DFT-r2SCAN gives LaPt2Al3 in P6/mmm an atomic volume of 19 Å^3/atom. DFT-r2SCAN gives ScGa3N4 in Cm an atomic volume of 12 Å^3/atom. DFT-r2SCAN gives Zn2AlO2N in Cmc2_1 an atomic volume of 11 Å^3/atom. DFT-r2SCAN gives Ca3NiSn3 in C2/m an atomic volume of 26 Å^3/atom. r2SCAN+U predicts that double perovskite Mn2FeReO6 has an atomic volume of 11 Å^3/atom. DFT-r2SCAN predicts that Hf2ReAg in Fm-3m has an atomic volume of 18 Å^3/atom. DFT-PBEsol gives SbAs3Te6 in Cm an atomic volume of 29 Å^3/atom. DFT-PBEsol gives Pd7B3 in P6_3mc an atomic volume of 12 Å^3/atom.